DFT results

We ran r²SCAN on H_O in low-density a-InGaZnO$_4$ (5.24 g/cm³) (q = +1, d(H–Zn) = 1.73 Å, d(H–In) = 1.90 Å, d$_{min}$(H···O) = 2.63 Å) (remark: a learned potential made the glass; this method's wavenumbers just missed their lab check) and found that its frequency of the highest harmonic H mode is 1323 1/cm and its Bader charge of H is -0.43 e.